Simulation summary

## indium gallium zinc oxide (space group P2/m, No. 10), defect pair of silicon incorporated on the gallium sublattice and an oxygen self-interstitial, Ga/Zn order: rows, net charge: 0, spin: 1/2, symmetry: ~C1
PBEsol on HSE06 geometries results
remark: this charge is never the stable one
net spin magnetization summed over all Ga sites: 0.00 electrons
net spin magnetization summed over all In sites: 0.00 electrons
net spin magnetization summed over all O sites: 0.98 electrons
net spin magnetization summed over all Si sites: -0.01 electrons
net spin magnetization summed over all Zn sites: 0.03 electrons

## elemental silicon, defect pair of substitutional carbon and the hydrogen interstitial, charge 0, spin 1/2, about C3v symmetry, nucleus: C with 1 H at 1.12 Å and 3 Si at 1.97 Å, part of the defect, 3.26 Å from the atom with the most spin
r²SCAN on HSE06 geometries results
net spin within the atom's Voronoi cell: 0.065 electrons

## Ag5Pb2O6 (space group P-31m, No. 162), relaxed using the r2SCAN functional
PBEsol + Boltzmann transport with a constant mean free path results
remark: not checked against measurements
transverse ordinary magnetoresistance Δρ/ρ0 (three-axis mean, B × mean free path = 100 T·nm): 0.13 %
transverse ordinary magnetoresistance Δρ/ρ0 (three-axis mean, B × mean free path = 1000 T·nm): 10 %
three-axis-averaged longitudinal orbital magnetoresistance at Bλ = 100 T·nm: 0.008 %
three-axis-averaged longitudinal orbital magnetoresistance at Bλ = 1000 T·nm: 0.41 %

## oxygen vacancy in a stack of a-Al2O3 between two TiN(001) electrodes, site in the amorphous Al2O3 film with 3 Al bonds, 3.8 Å from the electrode's outermost plane at interface 1, 8.6×10¹³ cm⁻²
LAK results
remark: one site in one model; includes a wider rearrangement of the stack; not checked against measurements
defect formation energy at the electrode Fermi level, referenced to O2 molecules: 6.14 eV
gettering energy of this site's O into the electrode on an inner N site, the N moving towards the interface or into it (negative if exothermic): 6.72 eV
E_scav(O), this site → pre-existing V_N in the electrode (negative = exothermic): 1.65 eV
segregation energy of this site's O to the nearer interface (negative = segregation favored): 0.98 eV

## m-zirconium oxide, cobalt incorporated on the zirconium sublattice, M_tot = 4 μ_B at q = -1, M_tot = 3 μ_B at q = -2
HISS results
remark: such barriers missed their lab check, and real ones can be far lower
classical barrier to electron trapping by the defect in charge state -1, from configuration-coordinate curves: 1.71 eV
ΔEb for e⁻ capture (Marcus), initial charge state -1: 1.66 eV

## KCu2Se2 (space group I4/mmm, No. 139), relaxed using the r2SCAN functional
r²SCAN + Boltzmann transport with a constant mean free path results
remark: this method missed its lab check; so anisotropic that a polycrystal's value can lie far from the mean
effective carrier density derived from the magnitude of the averaged Hall coefficient at 295 K: 1.29 ×10²² cm⁻³
carrier Hall mobility normalised to a mean free path of 1 nm at 295 K: 2.00 cm²/(V s)

## monoclinic hafnium dioxide (space group P21/c, No. 14), defect pair of aluminum incorporated on the hafnium sublattice and the lithium interstitial, charge-state-specific ground-state geometry
r²SCAN results
remark: not checked against measurements
(+/0) thermodynamic transition level above the valence band edge: 0.01 eV
pressure dependence of the (+1/0) level above EV, d(ET − EV)/dP: -1 meV/GPa
pressure coefficient of the depth of the (+1/0) charge transition level below the conduction band edge: 6 meV/GPa

## splitting of chemisorbed SiH3CH3 into adsorbed SiH2CH3 and a hydrogen adatom on Si-terminated MoSi2(112) with the tetragonal structure
harmonic transition-state theory on RPBE//rev-vdW-DF2 results
remark: the reactant is unbound in this method, so this means little
200 °C forward rate constant, log10(k/s⁻¹): 6.9
300 °C forward rate constant, log10(k/s⁻¹): 7.7
400 °C forward rate constant, log10(k/s⁻¹): 8.3

## gas-phase ion-pair formation e⁻ + YMeCl2 → YCl2⁺ + CH3⁻ + e⁻
ωB97M-V//ωB97X-D3(BJ) results
remark: not checked against measurements
reaction threshold energy from thermochemistry at 0 K: 9.48 eV

## the gas-phase dissociative electron attachment e⁻ + SbMe2(NCO) → SbMe2⁻ + NCO
CCSD(T)//ωB97X-D3(BJ) results
remark: not checked against measurements
reaction threshold energy from thermochemistry at 0 K: 2.67 eV

## isolated system of one neutral gallium atom and one neutral krypton atom, lowest state found, φ defined by V(r) = (Z_1Z_2e²/4πε_0r)φ(r)
scalar-relativistic r²SCAN results
remark: not checked against measurements
screening function χ at an internuclear separation of 1.2 Å: 0.00431
screening function χ at an internuclear separation of 1.3 Å: 0.00319
screening function χ at an internuclear separation of 1.4 Å: 0.00235
screening function χ at an internuclear separation of 1.5 Å: 0.00174
screening function χ at an internuclear separation of 1.6 Å: 0.00128
screening function χ at an internuclear separation of 1.8 Å: 0.000710

## gaseous SiF(OH)⁻, doublet, anion of: fluoro(hydroxo)silicon
ωB97X-D3(BJ) results
remark: more diffuse functions might bind the anion more; the ion is at best metastable
zero-point vibrational energy (ZPVE): 0.403 eV

## α-quartz SiO2(0001) with a surface concentration of geminal silanols of 9.7 × 10¹⁴ cm⁻², ordered monolayer of the aminosilane C14H16F17NSi (O-H* + R-SiMe2(NMe2) → O-SiMe2R* + HNMe2, R = 1H,1H,2H,2H-perfluorodecyl)
rev-vdW-DF2 results
remark: this kind of calculation missed its lab check
most stable coverage by energy per molecule (among 1.95, 2.44 and 3.25): 1.95 molecules/nm²

## wurtzite beryllia, defect pair of a vacant oxygen site and a vacant oxygen site, charge-state-specific ground-state geometry
DD-r²SCAN results
remark: not checked against measurements
P_min (q = +2, EF at VBM), lowest principal value of the elastic dipole tensor Pij (P > 0 for expansion): 1.1 eV
middle principal elastic dipole moment at charge +2, Fermi level at VBM (sign convention: positive expands the crystal): 2.3 eV
P1 in the +2 charge state for EF = Ev (elastic dipole principal values ordered P1 ≥ P2 ≥ P3, positive for dilatation of the crystal): 11.7 eV

## amorphous In-Ga-Zn-O (In:Ga:Zn = 1:1:4), Zn atom (bonded to 4 O; 3.31 Å from the defect) at an O vacancy holding one H (charge +1; as H on metal; the missing O was bonded to 1 In and 3 Zn; nearest metals Zn at 1.7 Å, Zn at 1.9 Å, In at 2.2 Å, Zn at 2.5 Å and Ga at 3.6 Å)
r²SCAN results
remark: not checked against measurements; a learned potential made the glass; without the cell's charged background, about 0.2 eV higher per unit of positive charge; with the core hole its sign may differ
initial-state ΔBE(Zn 1s) vs. the Zn mean in the defect-free film: 0.41 eV
initial-state chemical shift of the Zn 1s XPS binding energy from the same atom's defect-free value: -0.03 eV

## amorphous In-Ga-Zn oxide (In:Ga:Zn = 1:2:1), O atom (neighbours In at 2.05 Å (which has 6 O), In at 2.10 Å (5 O), In at 2.19 Å (6 O), In at 2.28 Å (5 O)), defect-free, quenched sample 3, 1 eV broadening, energy scale calibrated to ZnO's measured peak
r²SCAN with half a core hole results
remark: such values missed their lab check; a learned potential made the glass
E_onset (O K-edge, σ = 0.25 Mb): 531.74 eV
normalized first moment of the O K-edge XAS spectrum over 528–548 eV: 538.57 eV
O K-edge XANES peak energy (peak 1 of 3): 533.6 eV
energy of the 2nd of 3 peaks in the O K-edge XANES: 537.4 eV
oxygen K-edge NEXAFS peak position (3rd peak out of 3): 541.6 eV

## gas-phase dissociative electron attachment e⁻ + SiMeBr2 → SiMeBr⁻ + Br
ωB97M-V//ωB97X-D3(BJ) results
remark: not checked against measurements
reaction threshold energy from thermochemistry at 0 K: 1.60 eV

## gaseous TaCl2(OH)⁻, doublet, anion of: dichloro(hydroxo)tantalum
ωB97X-D3(BJ) results
zero-point vibrational energy (ZPVE): 0.366 eV
lowest normal-mode frequency (harmonic): 70 cm⁻¹
highest ν_harm: 3479 cm⁻¹

## bare (0001) surface of α-Al2O3, surface Al atom (bonded to 5 O; 0.6 Å below the adsorbate-free surface's top heavy atom) beside reacted ZnMe2 (split into CH3Zn (on O) and CH3 (on Al)), coverage 0.73 × 10¹⁴ cm⁻²
PBEsol ΔSCF on r²SCAN+rVV10 geometries results
remark: its lab check passed, but had no case like this; other products may be lower
Al 2p3/2 chemical shift referenced to the substrate's own Al 2p3/2 line: -0.16 eV

## gas-phase reaction PH2Me → PH2 + Me
PBE0-D3(BJ) results
reactant P-C distance to the leaving group: 1.850 Å
cumulative Wiberg-Mayer bond order of the leaving ligand to the remaining fragment: 1.01
relaxed bond stiffness (inverse compliance) of the bond being cleaved: 281 N/m
Σq_Bader over the atoms of the leaving ligand, reactant state: -0.46 e
De (frozen fragment geometries): 349 kJ mol⁻¹

## hexagonal Laves phase YOs2, relaxed using the r2SCAN functional
LAK results
Fermi velocity averaged over the Fermi surface: 3.49 ×10⁵ m/s

## Hf0.5Zr0.5O2:Gd (Pca2₁, 6.25% cation-site substitution, 1.56% of O sites vacant for charge balance), (001) film under 0% biaxial strain, one quasirandom Hf15Zr15Gd2O63 supercell, lowest of the unconstrained polarization-reversal paths found, 32 f.u. reversed
HSE06 on r²SCAN+rVV10 geometries results
remark: not checked against measurements; the path passes a structure below both polar states
polarization reversal barrier: 34.8 meV per formula unit

## the aqueous oxidation of the Ge-H bond of GeH(GeH3)F-H (a cluster model of germanium) by H2O2, 3 further explicit waters, etchant at 1 mol/L, multistep oxidation
LC-ωPBE-D3(BJ)/SMD//B3LYP-D4 results
remark: this method missed its lab check; in ωB97M-V/SMD it lies below a neighboring minimum, so is no barrier from that side
ΔG_TS1 vs. isolated reactants (Ge–O bond making plus 2 H transfers, T = 25 °C): 63.5 kJ mol⁻¹

## the reaction Ta(CH3)2Cl2* → Ta(CH3)2Cl* + Cl* on N-terminated ε-TaN(10-11)
harmonic transition-state theory on RPBE//rev-vdW-DF2 results
200 °C forward rate constant, log10(k/s⁻¹): 13.0
300 °C forward rate constant, log10(k/s⁻¹): 13.1
400 °C forward rate constant, log10(k/s⁻¹): 13.1
log10 of the reverse rate constant in s⁻¹ at 300 °C, per site at unit coverages: 4.1

## missing O atom near the interface of amorphous Al2O3 with amorphous InGaZnO4, at a depth of 2.0 Å in amorphous Al2O3 from interface 2
r²SCAN results
remark: one site in one model; one charge is only metastable; the same calculation in HSE06 missed its lab check
ε(+1/0) − E_VBM, a-InGaZnO4: 2.06 eV

## Rb (space group Im-3m)
PBEsol + Boltzmann transport with electron-phonon scattering results
remark: the same calculation in r2SCAN missed its lab check on Hall coefficients for a constant mean free path
weak-field ordinary Hall coefficient at 295 K: -5.25 ×10⁻¹⁰ m³/C
Hall mobility limited by electron-phonon scattering at T = 295 K: 38 cm²/(V s)

## Pt(PF3)4 on the Si-terminated PtSi(011) surface (axes b < a < c)
optB88-vdW//rev-vdW-DF2 results
remark: the same calculation in rev-vdW-DF2 missed its lab check on binding energies
harmonic-oscillator adsorption free energy at 10 Pa, 200 °C: 0.62 eV
harmonic-oscillator adsorption free energy at 10 Pa, 300 °C: 0.88 eV
harmonic-oscillator adsorption free energy at 10 Pa, 400 °C: 1.15 eV

## formation of the Si(CF3)⁺/Cl⁻ ion pair (cation rearranged) in electron collisions with free Si(CF3)Cl molecules
B2GP-PLYP-D3(BJ)//ωB97X-D3(BJ) results
remark: not checked against measurements
reaction threshold energy from thermochemistry at 0 K: 7.45 eV

## isolated system of one neutral nickel atom and one neutral lead atom, lowest-energy state found, separate α and β spatial orbitals
scalar-relativistic r²SCAN results
N↑ − N↓ at 0.35 Å separation: 4
N↑ − N↓ at 0.4 Å separation: 2
N↑ − N↓ at 0.45 Å separation: 2
N↑ − N↓ at 0.5 Å separation: 2
N↑ − N↓ at 0.6 Å separation: 2
N↑ − N↓ at 0.7 Å separation: 2

## reaction AlH(N(CH3)3)* → Al(N(CH3)3)* + H* on Al-terminated Al3Ti(110)
rev-vdW-DF2 results
remark: this method puts whole depositions too far uphill
ΔrE for separately adsorbed species: 0.15 eV

## CoSi2(111) without adsorbates, its outer trilayer consisting of one Co plane between two Si planes, Cl atom (bonded to Si and Co of the surface) of reacted ZrCl4 (split into Cl3Zr (on Co and Si) and Cl (on Co and Si)), coverage 0.91 × 10¹⁴ cm⁻²
RPBE ΔSCF on r²SCAN+rVV10 geometries results
remark: not checked against measurements; other products may be lower
Cl 2p3/2 BE shift (after adding the work function of the surface without adsorbates, reference: Cl attached to Zr in ZrCl4 vapor): -1.98 eV

## reaction CoCp2* → Co(cyclo[CCHCHCHCH])(Cp)* + H* on Co(0001)
harmonic transition-state theory on r²SCAN+rVV10//rev-vdW-DF2 results
remark: the same calculation in rev-vdW-DF2 missed its lab check on barriers; it probably has a faster way to split
200 °C forward rate constant, log10(k/s⁻¹): 10.3
300 °C forward rate constant, log10(k/s⁻¹): 10.6
400 °C forward rate constant, log10(k/s⁻¹): 10.9
log10 of the probability of reaction per surface impingement from the gas at 300 °C: 0.0